Relaxed structures from a DFT study of interstitial H in amorphous In-W-Zn oxide (In:W:Zn = 3:1:2)

They can include metastable forms and reference structures, such as a clean host or a free molecule. Learned potentials proposed many of the starting structures, and made any amorphous part.

A periodic cell (HIn30O95W10Zn20, charge +1), relaxed in r2SCAN:
156
Lattice="12.5461 0 0 0 12.5461 0 0 0 12.5461" pbc="T T T"
O 11.142 1.51 0.236
O 6.609 3.58 0.317
O 4.202 0.667 0.433
O 1.497 1.828 0.515
O 9.63 8.482 0.543
O 11.489 10.648 0.582
O 7.512 10.836 0.596
W 5.317 2.036 0.833
O 12.412 4.262 0.771
In 1.858 8.729 0.777
Zn 6.417 5.418 0.969
O 1.606 11.009 0.997
O 7.241 8.187 1.141
O 4.931 10.473 1.144
O 4.688 6.276 1.187
O 1.117 6.682 1.216
O 9.472 12.425 1.455
O 4.296 3.293 1.577
In 5.049 8.325 1.583
O 9.286 2.621 1.706
O 12.157 0.101 2.112
W 10.411 1.211 2.082
Zn 3.504 5.027 2.078
O 0.025 8.89 2.088
W 1.085 2.355 2.196
Zn 9.51 4.444 2.242
In 8.976 7.402 2.202
In 6.242 11.805 2.197
O 7.863 5.615 2.289
O 6.036 1.392 2.429
W 12.341 10.801 2.354
In 3.13 10.978 2.383
O 3.111 8.824 2.53
O 1.826 3.917 2.604
O 11.935 2.568 2.749
O 10.59 6.149 2.735
Zn 12.389 7.076 2.844
O 1.943 1.215 3.255
O 4.456 11.993 3.406
O 5.678 7.77 3.513
O 11.145 10.741 3.644
O 1.254 10.904 3.601
O 8.846 8.646 3.842
O 10.229 0.96 3.917
O 3.254 5.808 3.916
O 7.029 11.085 3.984
O 5.792 4.122 4.19
O 9.218 4.083 4.212
Zn 5.849 2.178 4.323
Zn 6.596 9.228 4.289
Zn 1.639 4.863 4.444
In 7.452 5.23 4.498
O 0.137 6.08 4.534
In 3.718 7.855 4.454
In 10.653 5.61 4.892
O 7.521 1.478 4.962
Zn 4.548 5.117 5.224
In 2.291 1.149 5.363
O 4.438 1.263 5.405
O 1.898 8.334 5.363
O 4.738 9.553 5.389
In 4.726 11.631 5.391
In 9.273 2.42 5.497
O 1.685 3.229 5.496
O 8.804 6.503 5.524
In 11.154 12.03 5.457
O 10.934 7.915 5.553
W 9.28 8.643 5.623
In 7.965 12.108 5.578
In 1.382 10.227 5.715
O 0.198 0.863 5.827
O 9.429 10.453 5.824
Zn 12.426 2.727 6.134
O 7.416 8.652 6.077
O 10.916 3.884 6.223
O 4.582 6.886 6.292
Zn 0.852 7.031 6.251
O 2.755 11.711 6.281
O 9.685 0.542 6.533
O 12.158 10.628 6.613
O 7.169 4.791 6.782
O 1.825 5.385 6.78
O 6.284 11.685 6.778
O 4.12 4.141 6.878
In 5.573 8.714 7.136
H 0.69 0.264 7.306
Zn 4.618 1.615 7.317
O 2.669 1.941 7.447
W 2.392 3.797 7.462
Zn 8.046 6.551 7.528
O 6.316 2.328 7.566
O 8.867 2.75 7.703
O 9.462 8.102 7.686
O 0.46 3.372 8.068
In 4.53 6.012 8.19
O 0.533 7.175 8.158
O 0.873 0.036 8.263
W 7.179 3.675 8.287
In 10.484 3.962 8.322
O 4.702 10.222 8.349
O 6.351 7.237 8.403
Zn 11.215 7.496 8.374
O 1.559 9.905 8.6
In 2.903 11.476 8.585
O 4.579 0.249 8.728
O 7.471 0.177 8.8
In 9.45 0.835 8.769
O 7.26 10.007 8.778
In 12.203 10.826 8.811
W 6.195 11.48 8.761
O 8.628 5.183 8.901
O 10.216 11.431 8.874
O 5.697 4.552 9.055
O 2.711 4.245 9.216
Zn 0.582 5.252 9.262
O 11.176 5.667 9.26
In 9.253 9.574 9.259
In 0.366 1.697 9.481
O 10.913 2.213 9.468
O 3.594 7.16 9.651
In 1.685 8.148 9.699
O 11.266 8.995 9.76
O 7.508 3.04 10.059
Zn 6.71 7.317 10.273
O 2.141 1.384 10.499
O 5.87 11.6 10.639
Zn 4.275 0.688 10.728
In 9.62 5.881 10.72
O 8.623 7.747 10.733
O 12.402 12.207 10.709
O 1.258 6.336 10.778
O 3.185 11.444 10.813
O 0.444 3.897 10.917
O 9.057 0.682 11.018
Zn 5.895 4.007 10.96
In 2.531 3.241 11.332
O 6.471 9.054 11.325
O 9.227 10.333 11.312
O 4.572 2.595 11.36
O 5.99 5.946 11.437
O 0.875 8.959 11.525
Zn 7.499 12.182 11.547
In 3.933 6.474 11.658
Zn 4.571 10.291 11.694
Zn 11.409 3.173 11.879
O 9.697 4.165 11.882
In 11.378 8.825 11.922
In 10.631 12.15 11.869
In 1.603 12.334 11.9
In 8.365 2.545 12
O 11.479 6.542 12.027
O 3.727 8.491 12.282
W 7.966 9.273 12.331
W 0.523 5.637 12.377
O 6.835 1.145 12.515
O 2.58 4.978 12.468

A periodic cell (HIn30O95W10Zn20, charge +1), relaxed in HSE06:
156
Lattice="12.5461 0 0 0 12.5461 0 0 0 12.5461" pbc="T T T"
O 11.166 1.491 0.241
O 6.623 3.58 0.301
O 4.228 0.682 0.419
O 9.626 8.487 0.547
O 1.512 1.809 0.552
O 11.487 10.647 0.581
O 7.514 10.831 0.606
W 5.335 2.038 0.814
O 12.387 4.314 0.772
In 1.85 8.727 0.779
Zn 6.417 5.41 0.97
O 1.607 11.012 0.993
O 7.242 8.192 1.142
O 4.691 6.279 1.188
O 1.099 6.695 1.185
O 4.929 10.471 1.15
O 9.482 12.444 1.474
O 4.331 3.293 1.568
In 5.037 8.325 1.581
O 9.335 2.626 1.701
O 12.165 0.09 2.11
W 10.433 1.214 2.083
Zn 3.53 5.025 2.099
O 0.025 8.901 2.095
W 1.121 2.331 2.22
In 8.972 7.409 2.205
In 6.227 11.789 2.214
Zn 9.503 4.446 2.264
O 7.867 5.625 2.303
W 12.342 10.799 2.349
O 6.041 1.37 2.398
In 3.126 10.963 2.379
O 3.1 8.825 2.522
O 1.848 3.898 2.602
O 11.973 2.556 2.73
O 10.577 6.161 2.755
Zn 12.377 7.066 2.833
O 1.957 1.205 3.295
O 4.453 11.949 3.416
O 5.646 7.801 3.503
O 11.163 10.752 3.641
O 1.253 10.899 3.585
O 10.261 0.979 3.912
O 3.255 5.816 3.933
O 8.84 8.628 3.851
O 7.043 11.078 3.973
O 5.811 4.13 4.214
O 9.229 4.074 4.228
Zn 5.853 2.172 4.316
Zn 6.599 9.225 4.3
Zn 1.637 4.862 4.441
In 7.478 5.212 4.508
O 0.13 6.077 4.544
In 3.719 7.867 4.459
O 7.529 1.467 4.95
In 10.656 5.604 4.9
Zn 4.56 5.135 5.233
In 2.289 1.159 5.396
O 4.43 1.246 5.4
O 1.916 8.356 5.376
O 4.746 9.555 5.399
In 4.709 11.623 5.403
In 9.269 2.404 5.493
O 1.695 3.245 5.52
O 8.818 6.494 5.522
In 11.161 12.043 5.46
O 10.921 7.929 5.561
W 9.277 8.638 5.623
In 7.952 12.098 5.565
In 1.373 10.242 5.68
O 0.202 0.869 5.848
O 9.42 10.437 5.808
O 7.417 8.63 6.079
Zn 12.441 2.739 6.168
O 10.91 3.875 6.231
O 4.577 6.903 6.31
Zn 0.872 7.04 6.254
O 2.746 11.7 6.284
O 9.669 0.524 6.51
O 12.176 10.649 6.605
O 7.179 4.797 6.78
O 1.809 5.383 6.843
O 6.278 11.697 6.774
O 4.112 4.17 6.885
In 5.58 8.717 7.131
H 0.701 0.249 7.323
Zn 4.624 1.585 7.313
O 2.679 1.952 7.45
W 2.412 3.803 7.477
Zn 8.039 6.562 7.534
O 6.295 2.36 7.566
O 8.843 2.74 7.686
O 9.45 8.116 7.687
O 0.486 3.371 8.089
O 0.513 7.21 8.149
In 4.533 6.041 8.205
O 0.887 0.026 8.274
W 7.171 3.689 8.275
In 10.447 3.945 8.312
O 4.718 10.221 8.34
O 6.344 7.257 8.414
Zn 11.201 7.507 8.38
In 2.912 11.445 8.59
O 4.571 0.231 8.732
In 9.446 0.811 8.747
O 1.551 9.912 8.659
O 7.462 0.176 8.794
O 7.271 10.03 8.772
In 12.203 10.826 8.81
O 10.221 11.42 8.85
W 6.198 11.48 8.76
O 8.62 5.173 8.895
O 5.708 4.577 9.037
O 2.737 4.21 9.224
Zn 0.548 5.236 9.235
O 11.153 5.65 9.222
In 9.253 9.581 9.262
O 10.921 2.176 9.379
In 0.366 1.69 9.465
O 3.566 7.147 9.663
In 1.661 8.131 9.701
O 11.252 9.007 9.772
O 7.495 3.048 10.035
Zn 6.727 7.306 10.284
O 2.103 1.403 10.531
O 5.879 11.586 10.624
Zn 4.253 0.707 10.72
In 9.634 5.873 10.704
O 1.219 6.317 10.74
O 8.636 7.72 10.744
O 12.394 12.194 10.713
O 3.177 11.465 10.818
O 0.435 3.908 10.944
Zn 5.887 4.008 10.944
O 9.075 0.677 11.012
In 2.524 3.265 11.316
O 6.499 9.053 11.33
O 9.208 10.329 11.309
O 4.555 2.612 11.362
O 5.961 5.944 11.429
O 0.862 8.922 11.539
Zn 7.506 12.181 11.546
In 3.932 6.487 11.667
Zn 4.555 10.31 11.708
O 9.697 4.14 11.822
Zn 11.416 3.178 11.929
In 11.37 8.824 11.923
In 10.639 12.156 11.877
In 1.584 12.329 11.893
In 8.359 2.548 11.952
O 11.473 6.546 12.005
O 3.722 8.493 12.293
W 7.967 9.278 12.343
O 2.566 5.003 12.438
W 0.514 5.646 12.354
O 6.836 1.17 12.47

A periodic cell (In30O95W10Zn20), relaxed in r2SCAN:
155
Lattice="12.5461 0 0 0 12.5461 0 0 0 12.5461" pbc="T T T"
O 2.547 4.985 0.061
O 11.25 1.515 0.284
O 6.614 3.593 0.305
O 4.263 0.665 0.448
O 7.554 10.867 0.508
O 1.524 1.723 0.636
O 9.642 8.488 0.552
O 12.284 4.343 0.827
In 1.827 8.769 0.833
O 11.466 10.685 0.76
W 5.359 2.039 0.856
Zn 6.377 5.424 0.931
O 7.238 8.256 1.149
O 1.602 11.039 1.065
O 4.685 6.312 1.181
O 1.039 6.742 1.244
O 4.957 10.491 1.16
O 9.489 12.47 1.513
O 9.367 2.675 1.643
O 4.306 3.3 1.557
In 5.034 8.348 1.605
Zn 3.466 5.026 2.018
W 10.44 1.247 2.136
O 12.231 0.237 2.25
Zn 9.455 4.468 2.249
In 8.94 7.427 2.199
In 6.3 11.801 2.181
O 7.817 5.646 2.26
O 0.041 8.948 2.256
W 1.102 2.13 2.352
In 3.144 11.033 2.437
O 6.042 1.404 2.459
W 12.351 10.829 2.471
O 1.851 3.718 2.612
O 3.117 8.871 2.568
O 10.533 6.16 2.721
Zn 12.331 7.093 2.845
O 12.001 2.624 3.04
O 2.066 1.08 3.393
O 4.565 11.939 3.448
O 5.67 7.768 3.539
O 1.268 10.933 3.682
O 11.121 10.863 3.727
O 3.225 5.813 3.829
O 10.109 1.117 3.922
O 8.926 8.654 3.854
O 7.159 11.04 3.913
O 5.748 4.118 4.167
O 9.113 4.095 4.2
Zn 1.599 4.867 4.335
Zn 6.555 9.256 4.307
Zn 5.74 2.175 4.383
In 7.381 5.266 4.484
O 0.065 6.05 4.478
In 3.682 7.853 4.464
In 10.589 5.592 4.862
O 7.427 1.475 4.987
Zn 12.193 2.623 5.146
Zn 4.506 5.134 5.183
O 1.845 8.325 5.331
O 1.537 3.182 5.43
O 4.729 9.558 5.406
O 4.338 1.266 5.497
O 8.77 6.522 5.497
In 4.695 11.667 5.457
In 7.956 12.103 5.54
O 0.065 0.832 5.636
In 2.158 1.071 5.612
In 9.13 2.468 5.56
O 10.941 7.869 5.622
W 9.276 8.618 5.641
In 11.126 11.945 5.668
In 1.389 10.19 5.87
O 9.41 10.428 5.876
O 10.941 3.779 6.045
O 7.403 8.646 6.066
Zn 0.713 7.074 6.202
O 4.535 6.835 6.309
O 2.767 11.665 6.319
O 1.872 5.476 6.4
O 9.608 0.56 6.533
O 4.051 3.93 6.682
O 12.114 10.471 6.686
O 7.231 4.771 6.752
O 6.306 11.683 6.769
W 2.304 3.949 7.241
In 5.553 8.727 7.15
Zn 4.58 1.775 7.38
Zn 7.986 6.569 7.526
O 2.512 2.027 7.581
O 6.382 2.348 7.575
O 9.427 8.071 7.697
O 8.974 2.845 7.806
O 0.496 3.627 8.097
In 10.845 3.769 8.178
O 0.535 7.075 8.152
W 7.201 3.729 8.325
In 4.435 6.053 8.266
Zn 11.206 7.442 8.345
O 6.287 7.256 8.401
O 4.731 10.257 8.356
O 1.05 12.355 8.387
O 1.619 9.766 8.484
In 2.918 11.417 8.628
O 4.59 0.296 8.726
O 7.513 0.211 8.806
In 9.53 0.824 8.783
O 7.277 10.053 8.788
O 10.238 11.407 8.771
W 6.216 11.535 8.761
O 2.724 4.688 8.883
In 12.261 10.811 8.857
In 0.723 1.68 9.026
O 5.603 4.503 8.97
O 8.345 5.33 9.032
O 11.107 5.568 9.161
In 9.279 9.593 9.22
O 11.202 2.024 9.325
Zn 0.637 5.31 9.338
O 3.627 7.315 9.712
In 1.658 8.149 9.723
O 11.282 8.94 9.713
O 7.452 3.046 10.087
Zn 6.717 7.269 10.261
O 2.076 1.403 10.606
In 9.606 5.854 10.641
O 5.883 11.629 10.636
Zn 4.208 0.721 10.715
O 8.602 7.763 10.768
O 3.203 11.432 10.843
O 12.32 11.824 10.837
Zn 5.814 4.006 10.918
O 1.342 6.395 10.87
O 9.106 0.712 11.021
O 0.515 4.012 11.041
O 6.464 9.054 11.317
O 9.333 10.297 11.312
O 4.513 2.611 11.382
O 5.898 5.927 11.396
Zn 7.51 12.229 11.516
O 0.843 9.009 11.574
In 2.447 3.121 11.703
O 9.767 4.104 11.738
In 3.849 6.508 11.677
Zn 4.601 10.294 11.714
Zn 11.475 3.124 11.833
In 1.525 12.219 11.844
O 11.45 6.573 11.934
In 11.336 8.933 11.881
In 8.373 2.587 11.992
In 10.622 12.165 11.961
O 3.691 8.525 12.34
W 7.983 9.259 12.291
W 0.441 5.665 12.413
O 6.885 1.165 12.543

A periodic cell (In30O95W10Zn20), relaxed in HSE06:
155
Lattice="12.5461 0 0 0 12.5461 0 0 0 12.5461" pbc="T T T"
O 2.544 5.004 0.053
O 11.27 1.502 0.288
O 6.62 3.587 0.296
O 4.273 0.681 0.439
O 7.561 10.853 0.511
O 9.645 8.496 0.562
O 1.54 1.735 0.659
W 5.367 2.038 0.842
O 12.282 4.372 0.84
In 1.816 8.767 0.844
O 11.457 10.695 0.772
Zn 6.377 5.41 0.94
O 7.243 8.256 1.146
O 1.6 11.047 1.054
O 4.694 6.318 1.186
O 1.019 6.754 1.23
O 4.96 10.489 1.163
O 9.501 12.488 1.526
O 9.403 2.678 1.625
O 4.334 3.297 1.556
In 5.023 8.35 1.607
Zn 3.475 5.028 2.025
W 10.455 1.255 2.136
O 12.24 0.243 2.248
In 8.94 7.434 2.202
In 6.288 11.783 2.198
Zn 9.434 4.466 2.256
O 7.818 5.659 2.276
O 0.043 8.971 2.272
O 6.05 1.379 2.428
W 1.12 2.131 2.364
In 3.146 11.025 2.417
W 12.348 10.84 2.455
O 1.863 3.71 2.62
O 3.107 8.878 2.563
O 10.521 6.168 2.729
Zn 12.315 7.096 2.839
O 12.021 2.62 3.028
O 2.069 1.092 3.41
O 5.639 7.801 3.531
O 4.557 11.903 3.454
O 1.28 10.946 3.652
O 11.15 10.883 3.727
O 3.223 5.825 3.838
O 10.12 1.154 3.909
O 8.915 8.643 3.861
O 7.162 11.039 3.912
O 5.774 4.135 4.196
O 9.12 4.085 4.207
Zn 1.592 4.879 4.344
Zn 6.559 9.253 4.327
Zn 5.748 2.18 4.382
In 7.412 5.255 4.501
O 0.051 6.066 4.488
In 3.684 7.863 4.468
In 10.598 5.571 4.85
O 7.433 1.471 4.985
Zn 12.192 2.587 5.142
Zn 4.509 5.151 5.185
O 1.523 3.178 5.437
O 1.871 8.352 5.353
O 4.737 9.558 5.418
O 4.336 1.251 5.493
O 8.808 6.514 5.483
In 4.683 11.659 5.462
In 7.942 12.099 5.534
O 0.074 0.801 5.638
In 2.162 1.077 5.621
In 9.127 2.457 5.558
O 10.937 7.914 5.631
W 9.277 8.61 5.638
In 11.124 11.929 5.698
In 1.374 10.233 5.757
O 9.401 10.415 5.865
O 10.94 3.757 6.03
O 7.405 8.61 6.074
Zn 0.738 7.099 6.216
O 4.524 6.841 6.333
O 2.757 11.658 6.31
O 1.857 5.469 6.402
O 9.598 0.546 6.512
O 4.027 3.908 6.644
O 12.159 10.482 6.685
O 7.255 4.797 6.76
O 6.299 11.692 6.762
In 5.555 8.728 7.147
W 2.311 3.951 7.226
Zn 4.587 1.759 7.372
Zn 7.975 6.596 7.544
O 2.506 2.032 7.579
O 6.377 2.386 7.57
O 9.42 8.081 7.701
O 8.967 2.859 7.796
O 0.51 3.626 8.108
In 10.859 3.74 8.15
O 0.524 7.079 8.162
W 7.202 3.751 8.316
In 4.43 6.077 8.289
O 4.747 10.261 8.346
O 6.266 7.28 8.418
Zn 11.196 7.44 8.361
O 1.078 12.346 8.428
O 1.612 9.769 8.59
In 2.926 11.388 8.627
O 4.591 0.287 8.726
O 10.262 11.402 8.742
O 7.511 0.211 8.79
In 9.53 0.805 8.765
O 2.738 4.69 8.846
O 7.295 10.078 8.775
W 6.223 11.538 8.758
O 5.604 4.519 8.945
In 12.28 10.809 8.862
In 0.744 1.678 9.011
O 8.307 5.351 9.056
O 11.077 5.539 9.133
O 11.216 1.975 9.226
In 9.289 9.614 9.209
Zn 0.614 5.298 9.325
O 3.599 7.292 9.744
O 11.263 8.943 9.723
In 1.641 8.126 9.75
O 7.445 3.06 10.066
Zn 6.742 7.235 10.272
O 2.046 1.417 10.629
In 9.607 5.833 10.632
O 5.901 11.611 10.614
Zn 4.179 0.745 10.697
O 8.607 7.727 10.811
O 3.208 11.45 10.846
Zn 5.803 4.001 10.9
O 1.304 6.371 10.853
O 12.312 11.788 10.856
O 9.119 0.705 11.013
O 0.508 4.011 11.072
O 6.488 9.048 11.319
O 9.321 10.285 11.304
O 4.487 2.629 11.387
O 5.874 5.914 11.394
Zn 7.518 12.218 11.524
O 0.812 8.964 11.607
In 2.43 3.128 11.727
O 9.755 4.085 11.712
In 3.859 6.514 11.699
Zn 4.594 10.305 11.721
In 1.519 12.207 11.823
Zn 11.469 3.146 11.9
O 11.441 6.551 11.93
In 11.315 8.931 11.878
In 8.36 2.585 11.954
In 10.63 12.176 11.967
W 7.984 9.25 12.295
W 0.433 5.671 12.406
O 3.681 8.525 12.355
O 6.872 1.183 12.494

A periodic cell (HIn30O95W10Zn20, charge +1), relaxed in r2SCAN:
156
Lattice="12.5461 0 0 0 12.5461 0 0 0 12.5461" pbc="T T T"
O 2.539 4.921 0.105
O 11.268 1.55 0.292
O 6.693 3.637 0.32
O 4.269 0.693 0.489
O 7.596 10.872 0.505
O 1.548 1.699 0.628
O 9.608 8.406 0.574
W 5.396 2.052 0.837
O 11.507 10.639 0.834
O 12.266 4.424 0.886
Zn 6.228 5.426 0.934
In 1.818 8.803 0.945
O 7.191 8.254 1.129
O 1.622 11.073 1.118
O 4.565 6.34 1.241
O 1.129 6.792 1.21
O 4.989 10.488 1.205
O 9.243 2.564 1.513
O 9.593 12.397 1.526
O 4.408 3.331 1.607
In 5.031 8.346 1.662
H 11 5.49 1.92
Zn 3.341 4.998 1.985
W 10.44 1.271 2.106
O 12.281 0.275 2.249
In 8.839 7.318 2.169
In 6.341 11.769 2.22
W 1.114 2.087 2.348
Zn 8.666 4.148 2.276
O 6.19 1.375 2.375
O 10.154 5.641 2.383
O 7.517 5.697 2.41
O 0.141 9.01 2.451
W 12.37 10.887 2.518
In 3.184 11.101 2.457
O 1.864 3.676 2.617
O 3.161 8.923 2.652
O 12.003 2.624 3.005
O 2.094 1.062 3.395
O 4.589 12.073 3.436
O 5.641 7.609 3.636
O 1.325 11.014 3.732
O 8.745 8.606 3.779
O 11.161 10.941 3.795
O 10.073 1.236 3.872
O 3.086 5.809 3.853
O 12.358 5.926 4.023
Zn 0.108 7.808 4.004
O 7.077 10.939 3.958
O 5.805 3.978 4.171
O 8.823 3.994 4.24
Zn 5.774 2.043 4.329
Zn 1.364 4.898 4.294
Zn 6.592 9.114 4.348
In 3.666 7.83 4.476
In 10.539 5.25 4.585
In 7.237 5.392 4.631
Zn 4.247 4.683 4.82
O 7.398 1.285 4.968
Zn 12.163 2.436 5.083
O 11.052 8.221 5.185
O 1.654 8.308 5.203
O 9.004 6.494 5.32
O 1.513 3.136 5.388
O 4.715 9.561 5.353
In 4.742 11.675 5.423
O 4.348 1.281 5.518
W 9.333 8.525 5.534
O 0.092 0.686 5.622
In 2.181 1.054 5.624
In 9.029 2.376 5.565
In 7.952 11.963 5.57
In 1.402 10.279 5.791
O 9.35 10.351 5.839
In 11.114 11.828 5.838
O 10.91 3.612 5.926
O 7.388 8.436 6.113
O 1.452 5.42 6.327
O 2.827 11.651 6.344
O 9.587 0.51 6.549
O 3.931 4.27 6.647
O 3.858 7.287 6.682
O 7.113 5.081 6.772
O 12.176 10.348 6.753
O 6.293 11.587 6.797
Zn 1.837 7.286 6.866
W 2.179 3.977 7.178
In 5.451 8.797 7.172
Zn 4.611 1.778 7.404
O 6.338 2.571 7.4
O 2.571 2.107 7.537
Zn 7.945 6.773 7.563
O 9.622 8.035 7.551
O 8.908 2.983 7.701
O 0.465 3.561 8.111
In 10.848 3.775 8.073
W 7.199 3.861 8.278
In 4.398 6.059 8.314
Zn 11.398 7.456 8.302
O 0.746 7.146 8.395
O 6.204 7.33 8.42
O 1.059 12.37 8.353
O 4.752 10.295 8.452
O 1.701 9.788 8.596
O 10.29 11.347 8.706
In 2.946 11.475 8.655
O 4.622 0.346 8.752
O 7.475 0.307 8.765
In 9.524 0.747 8.78
O 2.614 4.78 8.8
O 7.385 10.119 8.832
W 6.256 11.537 8.797
In 12.328 10.782 8.912
O 5.576 4.545 9.012
O 8.322 5.432 9.003
In 0.662 1.657 9.061
O 11.158 5.583 9.06
O 11.131 2 9.191
In 9.355 9.522 9.202
Zn 0.673 5.331 9.427
O 11.331 8.908 9.724
O 3.7 7.347 9.817
In 1.785 8.255 9.949
O 7.428 3.105 9.992
Zn 6.655 7.29 10.286
O 2.074 1.405 10.581
In 9.666 5.892 10.564
Zn 4.248 0.752 10.733
O 8.61 7.8 10.698
O 5.906 11.628 10.654
Zn 5.812 4.041 10.932
O 3.234 11.471 10.882
O 12.341 11.877 10.854
O 9.134 0.667 11.008
O 1.456 6.421 10.971
O 0.513 4.04 11.061
O 6.486 9.082 11.315
O 4.511 2.648 11.411
O 9.423 10.255 11.351
O 5.873 5.955 11.463
Zn 7.529 12.224 11.538
O 9.781 4.105 11.599
In 2.421 3.111 11.684
In 3.801 6.521 11.745
O 0.83 9.081 11.68
Zn 4.599 10.299 11.754
In 8.388 2.6 11.864
Zn 11.48 3.22 11.935
O 11.481 6.611 11.9
In 11.322 8.89 11.911
In 1.552 12.239 11.882
In 10.646 12.14 12.005
W 8.002 9.255 12.289
O 6.838 1.241 12.362
O 3.663 8.57 12.395
W 0.484 5.734 12.47

A periodic cell (HIn30O95W10Zn20, charge +1), relaxed in HSE06:
156
Lattice="12.5461 0 0 0 12.5461 0 0 0 12.5461" pbc="T T T"
O 2.539 4.951 0.079
O 11.283 1.535 0.305
O 6.688 3.629 0.308
O 4.266 0.717 0.481
O 7.599 10.866 0.511
O 1.554 1.698 0.64
O 9.606 8.407 0.592
W 5.393 2.056 0.826
O 12.247 4.465 0.895
Zn 6.234 5.415 0.947
In 1.806 8.809 0.941
O 11.505 10.64 0.852
O 7.194 8.256 1.129
O 1.619 11.081 1.108
O 4.579 6.352 1.233
O 1.118 6.806 1.171
O 4.985 10.5 1.208
O 9.268 2.559 1.514
O 9.607 12.405 1.54
O 4.42 3.335 1.596
In 5.019 8.361 1.653
H 11.004 5.521 1.934
Zn 3.336 5.014 1.962
W 10.453 1.269 2.109
In 8.829 7.324 2.179
In 6.319 11.762 2.241
O 12.292 0.277 2.253
Zn 8.72 4.161 2.278
O 6.172 1.355 2.354
W 1.122 2.08 2.35
O 7.535 5.691 2.426
O 10.166 5.673 2.406
O 0.148 9.027 2.466
W 12.371 10.889 2.509
In 3.172 11.092 2.453
O 1.866 3.664 2.603
O 3.142 8.932 2.637
O 12.018 2.617 2.991
O 2.094 1.077 3.407
O 4.576 12.023 3.458
O 5.599 7.678 3.601
O 1.33 11.025 3.716
O 3.093 5.823 3.843
O 8.741 8.582 3.8
O 11.18 10.951 3.79
O 10.097 1.237 3.869
Zn 0.107 7.817 4.021
O 7.092 10.947 3.952
O 12.362 5.934 4.054
O 5.835 3.979 4.185
O 8.871 3.978 4.242
Zn 5.787 2.04 4.337
Zn 1.375 4.901 4.284
Zn 6.592 9.125 4.36
In 3.659 7.854 4.464
In 10.556 5.257 4.604
In 7.297 5.334 4.653
Zn 4.272 4.709 4.79
O 7.421 1.293 4.97
Zn 12.172 2.42 5.076
O 11.033 8.228 5.2
O 1.667 8.334 5.21
O 9.018 6.483 5.33
O 1.504 3.134 5.389
O 4.709 9.559 5.379
In 4.724 11.664 5.447
O 4.347 1.263 5.52
W 9.326 8.527 5.546
O 0.104 0.675 5.636
In 2.186 1.062 5.627
In 9.052 2.364 5.569
In 7.944 11.966 5.566
In 1.388 10.308 5.75
O 9.342 10.345 5.824
In 11.115 11.832 5.831
O 10.923 3.602 5.919
O 7.386 8.427 6.115
O 1.476 5.415 6.319
O 2.811 11.651 6.346
O 9.586 0.494 6.55
O 3.923 4.199 6.591
O 3.871 7.266 6.69
O 12.195 10.381 6.749
O 7.112 5.088 6.778
O 6.294 11.614 6.794
Zn 1.848 7.288 6.862
W 2.204 3.983 7.154
In 5.446 8.787 7.172
Zn 4.61 1.766 7.401
O 6.336 2.583 7.425
O 2.548 2.106 7.538
O 9.605 8.043 7.549
Zn 7.927 6.778 7.565
O 8.9 3.047 7.672
In 10.866 3.747 8.049
O 0.48 3.579 8.122
W 7.198 3.869 8.275
Zn 11.384 7.444 8.305
In 4.398 6.094 8.358
O 0.733 7.14 8.373
O 6.189 7.351 8.438
O 4.765 10.303 8.429
O 1.077 12.353 8.406
O 1.692 9.785 8.652
O 10.296 11.314 8.714
In 2.951 11.447 8.664
O 4.622 0.336 8.756
O 7.484 0.294 8.774
In 9.539 0.693 8.792
O 2.637 4.786 8.755
O 7.399 10.135 8.813
W 6.265 11.533 8.794
In 12.332 10.777 8.919
In 0.693 1.665 9.018
O 5.568 4.557 8.987
O 8.266 5.462 9.043
O 11.125 5.557 9.035
O 11.146 1.951 9.096
In 9.354 9.507 9.222
Zn 0.655 5.306 9.4
O 11.327 8.899 9.723
O 3.65 7.338 9.846
O 7.428 3.117 9.977
In 1.734 8.228 9.954
Zn 6.725 7.241 10.288
O 2.041 1.433 10.594
In 9.669 5.867 10.555
O 5.919 11.593 10.633
Zn 4.204 0.793 10.701
O 8.653 7.786 10.713
Zn 5.801 4.041 10.913
O 1.393 6.396 10.933
O 3.224 11.504 10.885
O 12.328 11.839 10.881
O 9.143 0.663 11.017
O 0.5 4.041 11.096
O 6.538 9.065 11.31
O 4.485 2.667 11.413
O 9.431 10.243 11.365
O 5.863 5.949 11.457
Zn 7.522 12.224 11.545
O 9.765 4.087 11.59
In 2.402 3.124 11.706
O 0.8 9.042 11.696
In 8.37 2.598 11.848
In 3.822 6.543 11.759
Zn 4.574 10.332 11.768
O 11.458 6.602 11.897
In 11.299 8.873 11.905
In 1.535 12.249 11.869
Zn 11.466 3.232 11.989
In 10.646 12.137 12.02
O 6.821 1.254 12.335
W 8.008 9.257 12.307
W 0.467 5.741 12.449
O 3.659 8.584 12.405
